{"formula": "a single Si adatom on bare GaAs(110)", "xc": "r2SCAN+rVV10", "remark": "this method missed its lab check on barriers; the adatom is metastable, as it's lower once it enters or rearranges the surface", "E_a for hopping along the fast-diffusion direction [eV]": 0.540, "E_d (hopping, second easiest direction) [eV]": 1.046}
{"formula": "an intermediate of the gas-phase ligand exchange HfH2Cl2 + AlH3 → HfH3Cl + AlH2Cl", "case": "singlet, with both the old and the new bonds", "xc": "r2SCAN-D4//ωB97X-D3(BJ)", "remark": "not checked against measurements", "enthalpy minus the summed enthalpies of the isolated reactants, all at 298 K [kJ/mol]": -97.8}
{"formula": "cubic zinc-blende GaN with 4.17% of the cations substituted by Cr", "case": "relaxed lattice parameters and positions (zero stress), one Ga46Cr2N48 SQS, no configurational averaging", "xc": "r2SCAN+rVV10", "mean Ga charge state from Bader partitioning, positive for electron loss [e]": 1.65, "mean Cr charge state from Bader partitioning, positive for electron loss [e]": 1.59, "mean N charge state from Bader partitioning, positive for electron loss [e]": -1.65}
{"formula": "clean AlAs(001)-c(4×4)β", "case": "reaction AsH2C(CH3)3(g) → AsHC(CH3)3* + H* (dissociative adsorption) at the two atoms of one dimer (bare As and bare As), the dimer is the middle one of its block, 1.28 nm² cell", "xc": "r2SCAN+rVV10", "remark": "this method missed its lab check on barriers", "activation energy from the adsorbed state [eV]": 1.76, "E_TS − E(separated reactants) [eV]": 1.27, "effective energy barrier (largest climb from any state to any later state on the path) [eV]": 1.76}
{"formula": "β-phase Si3N4 (10-10) surface with areal densities of 4.5 NH2/nm² and 4.5 NH/nm²", "case": "band of the Si-C stretch of CH3 bonded to Si (mixed with the rock of CH3 bonded to Si; 3 modes per cell) at the reacting site after the step N-H* + SiMe3(NMe2) → N-SiMe3* + HNMe2, slab model with a cell area of 1.3 nm²", "xc": "r2SCAN+rVV10", "remark": "not checked against measurements; the product may have lower forms", "integrated IR absorption intensity per cell, polarised along the surface normal [km/mol]": 7.4}
{"formula": "FeCl2 in its bulk form", "sg": "C2/m", "case": "etch reaction FeCl2(s) + HI(g) → FeClI(g) + HCl(g)", "xc": "rev-vdW-DF2//r2SCAN+rVV10", "remark": "only r2SCAN+rVV10 has a lab check's verdict", "net reaction energy per atom removed [eV]": 1.79}
{"formula": "GeO2 on (001)-oriented Ge", "case": "O atom (bonded to 2 Ge at 1.76 to 1.77 Å with an angle of 154°; 1.8 Å from the defect's centre; 0.5 Å into the Ge from the interface) at a Ge dangling bond (backed by two Ge and one O) (charge 0; spin moment 1 μB; 0.8 Å into the Ge from the interface) in a stack", "xc": "HSE06 ΔSCF", "remark": "atoms' shifts narrowly missed their lab check; one small model of the interface; the mean of any spin-split line; includes this model's interface dipole", "core-level shift (CLS) of O 1s from its mean binding energy inside the pristine (defect-free) amorphous GeO2 [eV]": -1.46}
{"formula": "amorphous Ga-Zn oxide (Ga:Zn = 1:1)", "case": "O atom (bonded to 2 Ga and 2 Zn; to 1 Ga and 2 Zn without the defect; 2.76 Å from the defect) at interstitial H (charge -1; as a hydroxyl; nearest metals Ga at 2.4 Å, Ga at 2.6 Å, Zn at 2.7 Å, Ga at 2.8 Å and Ga at 2.8 Å)", "xc": "r²SCAN", "remark": "such values missed their lab check; a learned potential made the glass; metals trap two of the electrons; the sign means little, as η is near 1", "electric quadrupole coupling constant C_Q of the O-17 nucleus [MHz]": 3.06, "EFG asymmetry parameter η": 0.97}
{"formula": "monoclinic HfO2", "sg": "P21/c", "case": "Zr_Hf–Va_O complex, charge -1, spin 1/2, on the O site with 4 Hf at a mean 2.20 Å, about C1 symmetry, nucleus: Hf with 6 O at 2.05 to 2.25 Å, 3.36 Å from the atom with the most spin", "xc": "HSE", "spin density integrated over the atom's Voronoi cell [electrons]": 0.072, "s-projected spin magnetization within the atom's PAW sphere [electrons]": 0.001, "l = 1 component of the spin population in the atom's PAW sphere [electrons]": 0.002, "d-orbital spin population in the atom's PAW sphere [electrons]": 0.041}
{"formula": "V/N co-substituted polar orthorhombic ZrO2, V at 6.25% of the cation sublattice and N at 3.12% of the anion sublattice", "case": "relaxed lattice parameters and positions (zero stress), one Zr30V2O62N2 SQS, no configurational averaging", "xc": "GGA-PBEsol", "remark": "not checked against measurements", "average high-frequency dielectric constant ε_∞": 5.74}
{"formula": "amorphous In-Ga-Zn-O (In:Ga:Zn = 4:1:1)", "case": "O atom (of a hydroxyl; neighbours In at 2.16 Å (which has 6 O), In at 2.23 Å (5 O), In at 2.51 Å (6 O); H at 0.988 Å; 0.99 Å from the defect) at interstitial H (charge +1; as a hydroxyl; nearest metals Ga at 2.6 Å, In at 2.6 Å, In at 2.8 Å, In at 3.0 Å and In at 3.3 Å), broadening width 1 eV, energies corrected to reproduce the experimental peak in ZnO", "xc": "r2SCAN with a full core hole", "remark": "such values missed their lab check; a learned potential made the glass; the structure isn't a minimum in HSE06; includes a lasting rearrangement of the glass", "onset energy of the oxygen K-edge NEXAFS spectrum at the 0.25 Mb level [eV]": 533.06, "centre of gravity of the oxygen K-edge X-ray absorption spectrum over 528–548 eV [eV]": 539.24, "O K-edge XAS peak position (1st of 2 peaks) [eV]": 534.8, "O K-edge XAS peak position (peak 2 of 2) [eV]": 539.3}
{"formula": "gas-phase reaction Al(C2H5)2F + HF → Al(C2H5)F2 + C2H6", "xc": "PBE0-D3(BJ)//ωB97X-D3(BJ)", "Δ_rH(298 K) [kJ/mol]": -187.9}